Simulation summary

compound; space group; case; functional; result
Zr2SrBaO6; P4/mmm, No. 123; +1.2% biaxial strain in the (001) plane; DFT (PBEsol); "lattice constant a 5.958 angstrom; c 4.138 angstrom; volumetric mass density 5.692 g/cm^3; average distance from each atom to its closest neighbor 2.261 angstrom; min. Zr–1NN distance 2.069 angstrom; distance from Zr to its farthest first-shell neighbor 2.106 angstrom"
GaB2As3; Imm2, No. 44; +0.5% biaxial strain in the (001) plane; DFT (PBE); "lattice constant a 3.607 angstrom; b 10.89 angstrom; c 5.158 angstrom; volumetric mass density 5.183 g/cm^3; average distance from each atom to its closest neighbor 2.157 angstrom; min. B–1NN distance 2.107 angstrom"
Sn2CoMnO6; R3, No. 146; -; DFT (PBEsol); "lattice constant a 5.285 angstrom; c 14.23 angstrom; volumetric mass density 6.474 g/cm^3; average distance from each atom to its closest neighbor 2.041 angstrom; min. O–1NN distance 2.023 angstrom; distance from O to its farthest first-shell neighbor 2.258 angstrom"
WTiO4; I-4m2; -1.5% biaxial strain in the (001) plane; DFT (r2SCAN); "lattice constant a 3.852 angstrom; c 8.691 angstrom; volumetric mass density 7.613 g/cm^3; average distance from each atom to its closest neighbor 1.928 angstrom; min. Ti–1NN distance 1.929 angstrom; distance from Ti to its farthest first-shell neighbor 2.120 angstrom"